MgCu2SiSSe3 [Cm], +0.8% biaxial strain in the (001) plane
functional: WC
calculated smallest direct gap: 1.071 eV

cubic NaBaTiBiO6 [F-43m, No. 216], biaxial ε∥ = +0.5%, (001) plane
functional: PBEsol
energy relative to the unstrained cell: 0.548 meV/atom
mean in-plane stress, positive in tension: 1.610 GPa